Calculated properties

When Al19CrO30 (space group P1, No. 1) is calculated with r²SCAN+U, the formation energy relative to the convex hull is 5 meV/atom and the ρ_calc is 4.05 g/cm^3.
When LiTaSiO5 (space group C2/c, No. 15) is calculated with r²SCAN, the first-order pressure coefficient of the electronic gap is 24.6 meV/GPa, the calculated dE_g/d ln V is -3.44 eV, the calculated direct band gap deformation potential ∂Eg,dir/∂ln V is -3.44 eV and the B is 140 GPa.
When Ta2VPt (space group Ama2, No. 40) is calculated with r²SCAN, the N(EF) is 0.82 per eV per atom.
When Ca3Cu4Sb4 (space group P-3m1, No. 164) is calculated with r²SCAN, the E_f is -0.60 eV atom⁻¹.
When LaRh2Ge2 (space group I4/mmm) is calculated with r²SCAN, the ⟨ε2^inter⟩ (800–2500 nm) is 25.
When YScFe4 (space group F-43m, No. 216) is calculated with r²SCAN, the wavelength of the dip in reflectivity is 410 nm and the R at the reflectance dip is 47 %.
We ran r²SCAN+U shifted to the HSE06 gap on CrMoO3 (space group R-3, No. 148) and found that its ordinary-ray index of refraction at a wavelength of 589 nm is 2.70 and its refractive index along the c axis at 589 nm is 2.73.
We ran r²SCAN+rVV10 on Cs2NbTe3 (space group Cmcm, No. 63) and found that its hole mass parallel to the c-axis is 4.3 m₀ and its hole effective mass along b is 38 m₀.
We ran r²SCAN on Sc3CoSi2 (space group Pnma, No. 62) and found that its mean atoms-in-molecules (AIM) basin volume for Sc is 11.8 Å^3, its mean atoms-in-molecules (AIM) basin volume for Co is 17.6 Å^3 and its mean atoms-in-molecules (AIM) basin volume for Si is 26.7 Å^3.
We ran r²SCAN+rVV10 shifted to the HSE06 gap on Cs3RhCl6 (space group C2/m, No. 12) and found that its principal refractive index at 589 nm (5° from a) is 1.79, its nb(589 nm) is 1.79 and its principal refractive index at 589 nm (axis nearly normal to the ab plane) is 1.81.
When Sr2Co2O5 (space group Ima2) is calculated with r²SCAN+U, the mean atoms-in-molecules (AIM) basin volume for Sr is 15.7 Å^3, the mean atoms-in-molecules (AIM) basin volume for Co is 9.4 Å^3 and the mean atoms-in-molecules (AIM) basin volume for O is 13.6 Å^3.
When C14H18MgO6 (space group P21/c, No. 14) is calculated with r²SCAN+rVV10, the first-order pressure coefficient of the electronic gap is -25.8 meV/GPa, the calculated dE_g/d ln V is 0.28 eV, the calculated direct band gap deformation potential ∂Eg,dir/∂ln V is 0.04 eV and the B is 10.9 GPa.
We ran r²SCAN on ZrCuAuIn (space group F-43m, No. 216) and found that its real part of the dielectric constant at a wavelength of 633 nm is 4.6 and its Im(ε) at 633 nm is 15.
When Y6IrZn5 (space group Cmmm) is calculated with r²SCAN, the mean atoms-in-molecules (AIM) basin volume for Y is 16.8 Å^3, the mean atoms-in-molecules (AIM) basin volume for Ir is 33.3 Å^3 and the mean atoms-in-molecules (AIM) basin volume for Zn is 26.1 Å^3.
We ran r²SCAN on NbMo3Mn8 (space group P3m1, No. 156) and found that its Nb 4d PDOS at EF (states/eV/Nb atom) is 0.52, its Mo 4d PDOS at EF (states/eV/Mo atom) is 0.64 and its Mn 3d PDOS at EF (states/eV/Mn atom) is 0.43.
When Sc4Rh2PdSn (space group R-3m, No. 166) is calculated with r²SCAN, the unscreened free-electron (Drude) plasma energy is 3.78 eV, the unscreened plasma energy (minimum over polarisation directions) is 3.49 eV, the lowest plasmon energy is 12.94 eV, the plasmonic quality factor −ε1/ε2 at 633 nm is 0.15, the percentage of solar radiation absorbed by an opaque slab is 43 % and the T_lum (film thickness 10 nm) is 50 %.